Calculated properties

## Al4NP3 [P3m1]
MACE-MPA-0 (machine-learned potential) results
wavenumber of the lowest-lying optical phonon at the Brillouin zone centre (negative if imaginary): 83.56 cm⁻¹

## ordered Cd0.25Hg0.5Zn0.25S [P3m1, #156]
MS-PBEl results
calculated E_g^dir: 0.470 eV